DFT results

BeP2 (space group C2/c), Ti on P's site by r²SCAN, against HSE06's band edges => defect's donor level, below the conduction-band bottom 0.61 eV, defect's deepest level, from the nearer band edge 0.61 eV
Li6PbTl (space group #166) by r²SCAN+rVV10 => density 5.17 g/cm³, energy above competing phases 7 meV/atom, cohesive energy 2.21 eV/atom, states at Fermi level 0.33 per eV per atom